[r2SCAN on HSE06 geometries] c-BN, Si-H pair (Si_B–H_i), charge +1, spin 1/2, about C3v symmetry, nucleus: N with 4 B at 1.56 to 1.60 Å and 1 H at 1.79 Å, 1.79 Å from the atom with the most spin, mean of 3 alike (remark: this charge is never the stable one; in a test radical the isotropic part was over 25% off the all-electron value): isotropic ¹⁴N hfcc = 19.3 MHz, ¹⁴N dipolar HFCC A_dip (A∥ = A_iso + 2A_dip) = 3.48 MHz
[HSE06] beta-Si3N4, Ge-Si pair (Ge_Si–Si_N), charge +2, spin 1/2, on the N site with 3 Si at a mean 1.74 Å, about Cs symmetry, nucleus: N with 3 Si at 1.74 to 1.75 Å, 2.74 Å from the atom with the most spin, mean of 2 alike: isotropic ¹⁴N hfcc = 13.8 MHz, ¹⁴N dipolar HFCC A_dip (A∥ = A_iso + 2A_dip) = 3.90 MHz, e²Qq/h (¹⁴N) = -2.11 MHz, ηQ = 0.10, site spin magnetisation (Voronoi-cell integration) = 0.070 electrons, PAW-sphere s spin population of the atom = 0.005 electrons